First-principles data

We ran r2SCAN+rVV10 on a shorted capacitor of tetragonal (P4mm) PbTiO3 (001) between Ir-ended IrAl(001) electrodes (16 cation planes thick, ending in TiO2 below and PbO above, CsCl-type IrAl strained to fit the film, abrupt single-domain model, polarized away from the top interface, at the interface that the polarization points away from) (remark: not checked against measurements; the electrode is strained by up to 8.3%) and found that its number of contacts per unit area between film O and electrode Ir atoms is 6.6 per nm², its smallest interatomic separation between film-side O and electrode-side Ir is 1.98 Å, its average O(film)–Ir(electrode) contact distance is 1.98 Å, its number of contacts per unit area between film Pb and electrode Ir atoms is 6.6 per nm², its smallest interatomic separation between film-side Pb and electrode-side Ir is 2.68 Å and its average Pb(film)–Ir(electrode) contact distance is 2.68 Å.